Computed values

| crystal | symmetry | theory | remark | result |
|---|---|---|---|---|
| DyICl2 | No. 12 | G0W0 with the Bethe-Salpeter equation (from r²SCAN) | estimated for the indirect exciton, with the direct one at 4.85 eV; 4f levels left out | computed optical bandgap at the G0W0/BSE level 4.66 eV |
| Ta3Si | No. 82 | r²SCAN | - | B_0 220 GPa |
| SrSc2S4 | Pnma | r²SCAN+rVV10 | - | ΔH_f -2.34 eV per atom |
| PtY2N2 | No. 139 | HSE | - | computed band-gap energy 0.00 eV |